First-principles data

Pt5Cr3 (space group P4/mmm), on the lattice of V3Pt5 by PET-OMat-S (machine-learned potential) → elastic constant C44 77.28 GPa, ν_VRH 0.286, polycrystalline longitudinal sound velocity 4.134 km/s, speed of sound (shear waves, polycrystal) 2.262 km/s, Debye temperature derived from elastic moduli 307.3 K
Ni2La3S6 (space group I4/mmm), +1.2% biaxial strain in the (001) plane by LDA → N(E) within ~0.4 eV of E_F 0.632 states/eV per atom
Ni2PtCo3 (space group I4_1/amd) by r2SCAN-L → N(E) within ~0.4 eV of E_F 1.003 states/eV per atom, spin polarisation of the electronic states near the Fermi level -67.97 %, largest single-site spin moment (m_max) 1.797 μ_B
Al2Cu4Ni (space group R-3m), +2.4% uniaxial strain along [11-20] by SevenNet-l3i5 (machine-learned potential) → total energy per atom referenced to zero strain 1.960 meV atom⁻¹, tension-positive uniaxial stress 1.938 GPa
C6H10N2O4 (space group Ibam), at 4.5 GPa by r2SCANh → calculated energy band gap 2.11 eV
La6As2SbBi3 (space group C2/m), +1% biaxial strain in the (010) plane by r²SCAN → volume per atom 34.5 A^3/atom
CoSbTe (space group Pmn2_1) by r²SCAN → mass per unit volume 8.176 g/cm^3, average nearest-neighbor distance 2.532 Å, lattice parameter along the a axis 3.850 Å, cell parameter along the b axis 5.236 Å, cell length c 6.212 Å, mean bond length between the Co site and its 6 nearest neighbours 2.551 Å; vs experiment: CoSbTe (marcasite type, Pnnm): density 8.11 g/cm³ (298 K, X-ray density)
Pb5Se2I6 (space group C2/m) by r2SCAN+rVV10 → ΔH_f -0.88 eV/atom
Sc5Sb4Se (space group Immm) by r²SCAN → N(E) within ~0.2 eV of E_F 0.258 states/eV per atom
ReB3 (space group R-3m) by PBEsol → N(E) within ~0.2 eV of E_F 0.333 states/eV per atom
Nb2Ca3O8 (space group R-3m) by SevenNet-0 (machine-learned potential) → elastic constant C11 104.4 GPa, elastic constant C12 57.81 GPa, elastic constant C13 72.49 GPa, elastic constant C33 213.2 GPa, elastic constant C44 -77.60 GPa
zinc-blende Si0.5Sn0.5, +1.5% biaxial strain in the (111) plane by rMS-RPBEl → volume per atom 28.3 A^3/atom